First-principles data

Calculations on monoclinic Np2TlK3Se6 [C2/m] with HSE06 yield a calculated band gap of 1.14 eV.
Calculations on Cu3RuS4 [I-42m] with r2SCAN yield a volume of 17.6 Å³ per atom.
With r2SCAN+rVV10, we obtain for monoclinic Y2NBr2Cl [C2/m] an electrons per atom (filled shells, Y 4d) of 1.6, a band centre from the valence band top (filled shells, Y 4d) of -2.45 eV, an electrons per atom (filled shells, N 2p) of 4.1, a band centre from the valence band top (filled shells, N 2p) of -1.03 eV, an electrons per atom (filled shells, Br 4p) of 5.4 and a band centre from the valence band top (filled shells, Br 4p) of -2.48 eV.
Calculations on tetragonal Ga3Co [P42/mnm] with r2SCAN yield an interband ε2 (0.5 eV) of 67, an interband ε2 (0.75 eV) of 29, an interband ε2 (1 eV) of 18, an interband ε2 (1.25 eV) of 11, an interband ε2 (1.5 eV) of 13 and an interband ε2 (2 eV) of 16.
Calculations on (C10H10N2)(C4O4) [P-1] with r2SCAN+rVV10 yield an electron mass (along a) of 5.3 m_e.
Calculations on orthorhombic SnCoFe2C [Cmmm] with r2SCAN yield a plasma frequency of 2.44 eV, a rms Fermi velocity of 2.53 ×10⁵ m/s, a resistivity times mean free path of 21.5 ×10⁻¹⁶ Ω m², a lowest plasma frequency of 2.05 eV, a highest plasma frequency of 2.86 eV and a resistivity times mean free path along best axis of 16.2 ×10⁻¹⁶ Ω m².
Calculations on tetragonal GaIn3Ba [I4mm] with r2SCAN yield a quadrupole coupling size (Ga) of 4.96 MHz and a highest NQR line (Ga) of 2.48 MHz.
Calculations on tetragonal MnRbTe2 [I-4m2] with r2SCAN+rVV10 yield a calculated band gap with spin-orbit coupling of 0.00 eV.